Simulation summary

## orthorhombic C4H6BF4LiO2 (P2_12_12_1, no. 19)
r²SCAN+rVV10 results
nearest neighbours (H–C): 1.08 Å
nearest neighbours (C–O): 1.22 Å
nearest neighbours (B–F): 1.37 Å
nearest neighbours (Li–O): 1.86 Å

## tetragonal cesium gallium bromide Cs2GaBr5 (I4mm, no. 107)
r²SCAN+rVV10 results
nearest neighbours (Ga–Br): 2.36 Å
nearest neighbours (Cs–Br): 3.72 Å

## monoclinic Sr3Ga2Sn4 intermetallic (C2/m, no. 12)
r2SCAN meta-GGA results
nearest neighbours (Ga–Sn): 2.74 Å
nearest neighbours (Sr–Ga): 3.28 Å
nearest neighbours (Sr–Sn): 3.37 Å

## In2(TeO3)3 (Pnma)
r2SCAN meta-GGA results
nearest neighbours (Te–O): 1.90 Å
nearest neighbours (In–O): 2.13 Å

## trigonal strontium scandium ruthenium oxide Sr3ScRu2O9 (P-3m1, no. 164)
r2SCAN meta-GGA results
nearest neighbours (Ru–O): 1.92 Å
nearest neighbours (Sc–O): 2.05 Å
nearest neighbours (Sr–O): 2.80 Å

## cubic strontium ruthenium tantalum oxide Sr2RuTaO6 (Fm-3m, no. 225)
r2SCAN meta-GGA results
nearest neighbours (Ta–O): 1.97 Å
nearest neighbours (Ru–O): 2.01 Å
nearest neighbours (Sr–O): 2.82 Å

## HgAlCl5 (P-1)
r²SCAN+rVV10 results
nearest neighbours (Al–Cl): 2.12 Å
nearest neighbours (Hg–Cl): 2.35 Å

## MoIBr3 (C2/m)
r²SCAN+U+rVV10 results
nearest neighbours (Mo–Br): 2.52 Å
nearest neighbours (Mo–I): 2.82 Å

## monoclinic magnesium aluminum silicide Mg16Al12Si (Cm, no. 8)
r2SCAN meta-GGA results
nearest neighbours (Al–Si): 2.65 Å
nearest neighbours (Al–Al): 2.66 Å
nearest neighbours (Mg–Al): 2.83 Å
nearest neighbours (Mg–Si): 2.86 Å
nearest neighbours (Mg–Mg): 3.01 Å

## ZrTi3Fe2 (P4/mmm)
r2SCAN meta-GGA results
nearest neighbours (Ti–Fe): 2.56 Å
nearest neighbours (Zr–Zr): 3.04 Å

## tetragonal barium palladium arsenide BaPd2As2 (P4/nmm, no. 129)
r2SCAN meta-GGA results
nearest neighbours (Pd–As): 2.56 Å
nearest neighbours (Ba–As): 3.40 Å

## tetragonal MnFe7 intermetallic (I4/mmm, no. 139)
r2SCAN meta-GGA results
nearest neighbours (Fe–Fe): 2.47 Å
nearest neighbours (Mn–Fe): 2.54 Å